Calculated properties

DFT-PBEsol gives HfSiSe (No. 129) an intrinsic resistivity at 300 K of 18 μΩ·cm.
DFT (r2SCAN) gives KCu2Si (R-3m) an intrinsic resistivity at 300 K of 18 μΩ·cm.
DFT-PBEsol predicts that Ag2SrNaP2 (No. 164) has an intrinsic resistivity at 300 K of 18 μΩ·cm.
DFT-PBEsol gives CdPd5P (No. 123) an intrinsic resistivity at 300 K of 11 μΩ·cm.
DFT (r2SCAN) predicts that CdYGe (No. 139) has an intrinsic resistivity at 300 K of 18 μΩ·cm.
DFT (r2SCAN) gives NiLiSb (No. 216) an intrinsic resistivity at 300 K of 9 μΩ·cm.
DFT (r2SCAN) predicts that BaIrGe3 (I4mm) has an intrinsic resistivity at 300 K of 29 μΩ·cm.
DFT-PBEsol predicts that TiCu3Te2S2 (No. 35) has an intrinsic resistivity at 300 K of 98 μΩ·cm.
DFT (r2SCAN) gives L12 ZrPt3 (Pm-3m) an intrinsic resistivity at 300 K of 11 μΩ·cm.
DFT-PBEsol gives Ti2Sc2ON3 (No. 166) an intrinsic resistivity at 300 K of 22 μΩ·cm.
DFT-PBEsol predicts that ScRh2Al (Fm-3m) has an intrinsic resistivity at 300 K of 8 μΩ·cm.
DFT (r2SCAN) predicts that B2 NiGa (Pm-3m) has an intrinsic resistivity at 300 K of 10 μΩ·cm.
DFT (r2SCAN) gives LiSn3 (I4/mmm) an intrinsic resistivity at 300 K of 34 μΩ·cm.
DFT (r2SCAN) predicts that Pd2LaP2 (No. 139) has an intrinsic resistivity at 300 K of 29 μΩ·cm.
DFT-PBEsol predicts that CuPd2Li (No. 123) has an intrinsic resistivity at 300 K of 6 μΩ·cm.
DFT (r2SCAN) gives TiP-type HfAs (P63/mmc) an intrinsic resistivity at 300 K of 36 μΩ·cm.
DFT-PBEsol predicts that Li4TiB4 (P-3m1) has an intrinsic resistivity at 300 K of 13 μΩ·cm.
DFT (r2SCAN) gives rock-salt ZrN an intrinsic resistivity at 300 K of 14 μΩ·cm. In experiments on it, the resistivity is 21 μΩ cm (fcc).
DFT (r2SCAN) predicts that Zr3NbGa2 (P-3m1) has an intrinsic resistivity at 300 K of 68 μΩ·cm.
DFT (r2SCAN) gives L12 Sn3La (No. 221) an intrinsic resistivity at 300 K of 27 μΩ·cm. In the lab, it shows a resistivity of 19.5 μΩ cm (AuCu3 type, single crystal, 300 K, four-probe dc).
DFT (r2SCAN) gives ZnMo2Ti3 (No. 164) an intrinsic resistivity at 300 K of 48 μΩ·cm.
DFT (r2SCAN) predicts that Mg3CuAl3Si2 (P-62m) has an intrinsic resistivity at 300 K of 20 μΩ·cm.
DFT-PBEsol predicts that Al5NiSc (No. 123) has an intrinsic resistivity at 300 K of 9 μΩ·cm.
DFT (r2SCAN) predicts that Sc3SnB (Pm-3m) has an intrinsic resistivity at 300 K of 56 μΩ·cm.
DFT-PBEsol predicts that AlTi2C MAX phase has an intrinsic resistivity at 300 K of 11 μΩ·cm. In experiments on it, the resistivity is 22.6 μΩ cm (298 K, electrical conductivity).
DFT (r2SCAN) predicts that L12 Ir3Ta (No. 221) has an intrinsic resistivity at 300 K of 8 μΩ·cm.
DFT (r2SCAN) predicts that ZnZr2 (No. 139) has an intrinsic resistivity at 300 K of 52 μΩ·cm.
DFT-PBEsol gives InMg4Li (No. 65) an intrinsic resistivity at 300 K of 8 μΩ·cm.
DFT-PBEsol predicts that ordered Hf0.5Ti0.5Ga (No. 123) has an intrinsic resistivity at 300 K of 20 μΩ·cm.
DFT (r2SCAN) gives Sc2AsCl2 (No. 164) an intrinsic resistivity at 300 K of 32 μΩ·cm.
DFT-PBEsol predicts that RuCaGe (No. 129) has an intrinsic resistivity at 300 K of 54 μΩ·cm.
DFT (r2SCAN) predicts that AuCu3-type In3Sc has an intrinsic resistivity at 300 K of 15 μΩ·cm.